formula	symmetry	case	theory	remark	result
Co	Fm-3m	Li on Co's site	RPBE	this method missed its lab check	ΔE_f at a hydrostatic volume change ΔV/V_0 = -1.5% 10 meV; ΔE_f at a hydrostatic volume change ΔV/V_0 = +1.5% -16 meV; change in defect formation energy at -2% biaxial strain in the (111) plane 4 meV; change in defect formation energy at +2% biaxial strain in the (111) plane -44 meV; ΔE^f (σ ∥ [100], ε = -1%) 0 meV; ΔE^f (σ ∥ [100], ε = +1%) -5 meV
PF3⁻ + IrCl(PF3) fragmentation channel in DEA to gaseous IrCl(PF3)2	-	-	ωB97M-V//ωB97X-D3(BJ)	not checked against measurements; includes a large, rough spin-orbit shift	thermodynamic threshold (T = 0 K) 2.69 eV
amorphous WO3 slab with a surface OH density of 4.1 per nm², modeling the native oxide on tungsten	-	reaction C4H9S* + H2O → BuSH + OH* at a full inhibitor layer of butanethiol (bound by BuSH + OH* → C4H9S* + H2O; 4.1 per nm²), 1.46 nm² cell	optB88-vdW//r²SCAN+rVV10	r2SCAN+rVV10 missed its lab check on layers' densities and losses; one patch of a glass that a learned potential made	reaction energy to the adsorbed products, relative to the separated reactants -0.62 eV; energy of the separated products relative to the separated reactants 0.16 eV; E_des of the gaseous product 0.78 eV
clean Mo(110)	-	F atom (bonded to C, and to Mo of the surface; F-C 1.54 Å, F-surface Mo 2.28 Å) of intact adsorbed hexafluorobutadiene, coverage 0.89 per nm²	r²SCAN ΔSCF on r²SCAN+rVV10 geometries	its lab check passed, but had no case like this; at best metastable, as a reacted form is lower	E_B(F 1s) (E_F = 0, calibrated to one experimental line) 684.81 eV
clean Cu(111)	-	reaction AlMe2(OiPr) → C5H12AlO* + H* (by C-H scission; AlMe2(OiPr) = isopropoxodimethylaluminium) at a full inhibitor layer of acetic acid (bound by AcOH → C2H3O2* + ½ H2; 6.7 per nm²), 1.48 nm² cell	r²SCAN+rVV10	the inhibitors move aside, over an unknown barrier	C–H distance between the reacting atoms in the transition state 1.72 Å; H–Cu distance between the reacting atoms in the transition state 1.60 Å; C–Cu distance between the reacting atoms in the transition state 2.23 Å
Pt2Al3	P-3m1	V_Pt-V_Al divacancy	PBEsol + transition-state theory with r²SCAN vibrations	the same calculation in r2SCAN missed its lab check on diffusion in compounds; a lower path may exist	lg D of the defect itself, ⊥ c, 300 °C, D in cm² s⁻¹ -14.4
methylated silica glass (SiCOH) with three Si atoms per methyl group (simulation cell Si30C10O55H30)	-	one H2 molecule, at one cell's lowest site, centred 2.97 Å from the nearest atom of the undisturbed glass, closest contact H to O 2.78 Å	r²SCAN on r²SCAN+rVV10 geometries	not checked against measurements; the glass is a bond-switching model	solution energy E_sol (gas-phase reference, negative = bound) -0.04 eV
the reaction SiH4* + Cl* → SiH3* + HCl* on Si-terminated TiSi(210) (axes b < c < a)	-	-	harmonic transition-state theory on r²SCAN+rVV10//rev-vdW-DF2	the same calculation in rev-vdW-DF2 missed its lab check on barriers; only an estimate, as no saddle converged	log10 of the forward rate coefficient in s⁻¹ per surface site at 200 °C, for unit coverages of the reactants -0.5; log10 of the forward rate coefficient in s⁻¹ per surface site at 300 °C, for unit coverages of the reactants 2.2; log10 of the forward rate coefficient in s⁻¹ per surface site at 400 °C, for unit coverages of the reactants 4.1; log10 of the reverse rate constant in s⁻¹ at 300 °C, per site at unit coverages 11.4
an adlayer of Cp on Si-terminated ZrSi2(021) (axes c < a < b)	-	1.53 nm² cell	optB88-vdW//rev-vdW-DF2	not checked against measurements	average formation energy per adsorbate at a coverage of 4.6 nm⁻², relative to gas-phase CH4 and H2 5.59 eV; average formation energy per adsorbate at a coverage of 5.2 nm⁻², relative to gas-phase CH4 and H2 5.78 eV
a-HfO2 with Pt(111) top and bottom electrodes	-	Pt atom (bonded to 12 Pt at 2.74 to 2.83 Å; 4.6 Å into the electrode from the electrode's outer plane) in a stack	PBEsol ΔSCF on r²SCAN geometries	atoms' shifts narrowly missed their lab check; one small model of the interface; the stack has a lower, rebuilt form	ΔBE (Pt 4f, vs. electrode-interior mean) 0.00 eV; initial-state Pt 4f binding-energy shift with respect to the average line position in the electrode interior 0.00 eV; core-hole screening contribution to the Pt 4f binding energy shift from the average line position inside the electrode 0.00 eV
tetragonal (P42/nmc) Hf0.5Zr0.5O2:Sr with Sr at a cation-site fraction of 9.38% and compensating V_O at an O-site fraction of 4.69%	-	stress-free, one quasi-random Zr15Hf14Sr3O61 cell	DFT-PBEsol	not checked against measurements; the tetragonal cell is distorted, and is tetragonal only on average; nearer to cubic than to tetragonal	minimum pseudocubic lattice parameter 5.114 Å; intermediate pseudocubic lattice parameter 5.122 Å; largest pseudocubic lattice parameter 5.135 Å
the reaction SiF(CH3)3* → Si(CH3)3* + F* on Ir(111)	-	-	rev-vdW-DF2	-	d(Si–F) at the transition state for the bond being cleaved 1.91 Å; imaginary frequency of the transition state (magnitude, rigid slab) 98 cm^-1; q_Bader(ads) at the TS -0.09 e; ZPE correction to the forward barrier 0.00 eV